formula; symmetry; case; functional; remark; result
amorphous InGaZnO4 of low density (4.75 g/cm³); -; O atom (bonded to 2 Ga and 1 Zn at 1.83 to 2.04 Å), defect-free, quenched sample 4; r2SCAN; "such values missed their lab check; a learned potential made the glass"; "C_Q(¹⁷O) -4.66 MHz; quadrupole asymmetry parameter η 0.75"
C; Fd-3m; Ni on C's site, net spin 3 μB at charge -1 and 2 μB at charge -2; HISS; such values missed their lab check; "reorganisation energy λ for q = -1, starting at the q = -2 equilibrium geometry 0.21 eV; Huang–Rhys factor S for relaxation in charge state -1 from the geometry of charge state -2 4.5; ħΩ (charge -1, -1/-2 configuration coordinate) 46 meV; reorganisation energy λ for q = -2, starting at the q = -1 equilibrium geometry 0.19 eV; Huang–Rhys factor S for relaxation in charge state -2 from the geometry of charge state -1 4.2; ħΩ (charge -2, -1/-2 configuration coordinate) 45 meV"
reactant complex (RC) for the ligand-exchange reaction MoF5 + Al(CH3)2Cl → MoClF4 + Al(CH3)2F in the gas phase; -; doublet; ωB97X-V; -; "length of the additional Mo-C bond between the two reactants 2.14 Å; Mo-C MBO (additional reactant–reactant bond) 1.06; sum of Hirshfeld charges on the atoms of the first reactant -0.21 e; fragment spin population of reactant 1 1.00"
t-Hf0.5Zr0.5O2 (112) slab in vacuum (P42/nmc, 8 cation layers); -; indexed on a 3.6 × 3.6 × 5.2 Å cell, Hf and Zr in alternate planes, with 3 HF taken up on each face per 37 Å² cell; one-shot HSE06 on r2SCAN+rVV10 orbitals and geometries; "not checked against measurements; it may have no barrier to the lower form; rough, as the bare film leaves this phase; only metastable"; average adsorption energy E_ads per HF molecule, referenced to the clean slab (negative if favourable) -1.779 eV
the reaction Rh(acac)(CO)2(g) → Rh(s) + 3/2 C2H2(g) + 4 CO(g) + 2 H2(g); -; acac: acetylacetonate; r2SCAN+rVV10//rev-vdW-DF2; this method missed its lab check, putting depositions too far uphill; "reaction energy from total electronic energies 8.67 eV; reaction free energy ΔG(T = 200 °C, pi = 1 bar for each gas) 3.37 eV; reaction free energy ΔG(T = 300 °C, pi = 1 bar for each gas) 2.44 eV; reaction free energy ΔG(T = 400 °C, pi = 1 bar for each gas) 1.50 eV"
InGaZnO4 (R3m) with Lu on 6.25% of the Zn sites (7.7×10²⁰ cm⁻³); -; crystal with Ga and Zn in separate layers, periodic array of neutral dopants, at the undoped r2SCAN lattice, no spin-orbit coupling; r2SCAN; not checked against measurements; impurity scattering potential for electrons (rms matrix element times cell volume) at q = 0.60 Å⁻¹ and 1.09 eV from the conduction band edge 8 eV Å³
O vacancy with added N near the amorphous Al2O3/amorphous InGaZnO4 interface; -; 1.5 Å into the amorphous InGaZnO4 from interface 1; TASK; "one site in one model; a metastable level in HSE06; the glass itself may hold the carrier; includes a wider rearrangement of the stack; the same calculation in HSE06 missed its lab check"; E(0/-1) − EV, with EV of amorphous InGaZnO4 0.56 eV
gas-phase ligand exchange SiH3N(CH3)2 + SiH3N(CH3)2 → SiH2(N(CH3)2)2 + SiH4; -; -; PW6B95-D3(BJ)//ωB97X-D3(BJ); not checked against measurements; ΔH‡(298 K) relative to separated reactants on the singlet surface 64.8 kJ/mol
a-InZnO (In:Zn = 1:3); -; "O atom (bonded to 4 Zn; 3.89 Å from the defect) at interstitial H (charge +1; as a hydroxyl; nearest metals Zn at 2.4 Å, Zn at 2.4 Å, Zn at 2.5 Å, Zn at 2.9 Å and Zn at 2.9 Å)"; r2SCAN; "such values missed their lab check; a learned potential made the glass; the sign means little, as η is near 1"; "C_Q(¹⁷O) -1.86 MHz; quadrupole asymmetry parameter η 0.98"
amorphous mixed oxide of indium, gallium and zinc in the atomic proportions 1:4:1; -; "O atom (bonded to 1 In and 3 Ga; to 1 In and 2 Ga without the defect; 3.33 Å from the defect) at an O vacancy holding one H (charge -1; as H on metal; the missing O was bonded to 1 In and 2 Ga; nearest metals Ga at 1.7 Å, In at 1.8 Å, Ga at 2.3 Å, Ga at 3.2 Å and Ga at 3.3 Å)"; r2SCAN; "such values missed their lab check; a learned potential made the glass; metals trap two of the electrons, and in HSE06 such forms are almost never as stable as charge +1"; "C_Q(¹⁷O) 2.80 MHz; quadrupole asymmetry parameter η 0.82"
ordered PbZr0.5Ti0.5O3; R3m, No. 160; interstitial N; HSE06; "a lower state may be missing; the guest may have taken a host atom's site; a further charge may be stable; this method missed its lab check"; lower limit of the stable charge states -3 e
amorphous Ga-Zn oxide (Ga:Zn = 1:5); -; "O atom (bonded to 3 Zn; to 4 Zn without the defect; 4.00 Å from the defect) at an O vacancy (charge 0; the missing O was bonded to 4 Zn; nearest metals Zn at 1.5 Å, Zn at 1.6 Å, Zn at 2.3 Å, Zn at 2.4 Å and Zn at 3.6 Å)"; r2SCAN; "not checked against measurements; a learned potential made the glass; with the core hole its sign may differ"; "initial-state O 1s core-level binding energy shift relative to the O average in the defect-free film -0.55 eV; O 1s binding energy shift in the initial-state approximation, relative to the same atom without the defect -0.34 eV"
a-InZnO (In:Zn = 1:1); -; "Zn atom (bonded to 4 O; 2.80 Å from the defect) at interstitial H (charge -1; as a hydroxyl; nearest metals Zn at 2.5 Å, In at 2.6 Å, In at 2.7 Å, Zn at 2.8 Å and In at 2.8 Å)"; r2SCAN; "not checked against measurements; a learned potential made the glass; it may ionize in a larger cell; metals trap two of the electrons, and in HSE06 such forms are almost never as stable as charge +1; includes a lasting rearrangement of the glass; without the cell's charged background, about 0.2 eV higher per unit of positive charge; with the core hole its sign may differ"; "initial-state Zn 1s core-level binding energy shift relative to the Zn average in the defect-free film 0.00 eV; Zn 1s binding energy shift in the initial-state approximation, relative to the same atom without the defect -0.07 eV"
(010)-oriented 180° domain boundary in polar orthorhombic Hf0.5Zr0.5O2, space group Pca2_1; -; with the tetragonal pattern kept and the polar layers in register, cations ordered in planes that alternate along c; HSE06 on r2SCAN+rVV10 geometries; not checked against measurements; "calculated band gap Eg (of a single domain, on the supercell's k-mesh) 5.62 eV; calculated band gap Eg (with the walls, on the supercell's k-mesh) 5.55 eV; VBM energy measured from the VBM of a single domain 0.09 eV; ΔE_CBM (vs. single domain) 0.02 eV"
rutile tin(IV) oxide; -; Mg-on-Sn substitution, charge 0, spin 1, about C2v symmetry, nucleus: O with 2 Sn at 2.15 to 2.18 Å and 1 Mg at 2.22 Å, with the most spin, mean of 2 alike; HSE06; -; "isotropic part of the ¹⁷O hyperfine tensor -25.4 MHz; oxygen-17 anisotropic hyperfine constant b, defined by A∥ = a + 2b -66.3 MHz; oxygen-17 quadrupole coupling constant (QCC) -14.1 MHz; η 0.38; spin density integrated over the atom's Voronoi cell 0.912 electrons; PAW-sphere s spin population of the atom 0.013 electrons"
monoclinic hafnium dioxide; P2_1/c, No. 14; F–Al complex (F_i–Al_Hf), charge -1, spin 1/2, about C1 symmetry, nucleus: Al with 5 O at 1.83 to 2.13 Å, part of the defect, 3.58 Å from the atom with the most spin; DD-PBE0 on HSE06 geometries; "this charge is never the stable one; the isotropic part lacks core polarization"; "a_iso(²⁷Al) -0.15 MHz; ²⁷Al anisotropic hyperfine constant b (A∥ = a + 2b) 0.32 MHz"
B1 lanthanum monobismuthide; -; r2SCAN structure; HSE06 + Boltzmann transport with a constant mean free path; "the same calculation in r2SCAN missed its lab check; without dispersion, so weakly bound layers or chains may lie too far apart; its Fermi surface is small, so slight doping could change this greatly; the mean Hall coefficient's sign depends on the scattering that is assumed"; ordinary RH (295 K, B → 0) -38.2 ×10⁻¹⁰ m³/C
pristine anatase TiO2(001); -; etch step CF4(g) → CF3 (on 1 O and 1 Ti) + F (on 1 Ti) (CF4 breaking its C-F bond), 1.28 nm² cell; r2SCAN+rVV10; not checked against measurements; "energy of adsorption before the reaction step (negative if bound) -0.29 eV; reaction energy from the separated reactants to the product -2.69 eV"
e + VI3 → I + VI2+ + 2e (dissociative ionization, gas phase); -; -; PBE0-D3(BJ)//ωB97X-D3(BJ); "not checked against measurements; includes a large, rough spin-orbit shift"; thermochemical reaction threshold ΔE(0 K) 10.63 eV
clean Ru(0001) surface; -; "reaction Ru(dmbd)(CO)3 → Ru(dmbd)(CO)2* + CO* (Ru(dmbd)(CO)3 = tricarbonyl(2,3-dimethylbutadiene)ruthenium) at a full inhibitor layer of butanal (bound by butanal → C4H7O* + ½ H2; 3.8 per nm²), 1.57 nm² cell"; r2SCAN+rVV10; "not checked against measurements; an unconfirmed saddle; the inhibitors move aside, over an unknown barrier; the top may be a constrained point on the way into the layer"; "ETS − E(separated reactants) 0.65 eV; surface reaction barrier starting from the adsorbed state 1.26 eV"
formation of Ir(SiH2Cl)Cl2(CO)2 from IrCl(CO)2 and SiH2Cl2 by gas-phase oxidative addition; -; -; ωB97X-D3(BJ); -; "activation entropy at 298 K and 1 bar relative to the separated reactants on the singlet surface -191.4 J/(mol K); zero-point energy of the singlet transition state relative to the separated reactants 3.1 kJ/mol"
amorphous mixed oxide of indium, gallium and zinc in the atomic proportions 2:1:1; -; O atom (bonded to 1 In and 3 Zn at 1.93 to 2.24 Å), defect-free, quenched sample 6; LAK on r2SCAN geometries; "such values missed their lab check; a learned potential made the glass"; C_Q(¹⁷O) 4.20 MHz
scandium trialuminide; Pm-3m, No. 221; Ar hopping between interstitial positions, at rest Ar takes a site of Al and pushes that atom out, under 1 bar of Ar, as if the solution stayed dilute and no compound formed; PBEsol + harmonic transition-state theory on rescaled r2SCAN geometries and vibrations; "not checked against measurements; the small cell strains the interstitial, raising its energy"; "log10 permeability in atoms/(m·s) at 100 °C -109.9; log10 permeability in atoms/(m·s) at 400 °C -53.9; log10 permeability in atoms/(m·s) at 800 °C -27.8"
TiCl3(AsH3)⁻ formation by electron attachment to gas-phase TiCl4(AsH3) with loss of a neutral chlorine atom; -; -; r2SCAN-D4//ωB97X-D3(BJ); not checked against measurements; thermochemical reaction threshold ΔE(0 K) 1.88 eV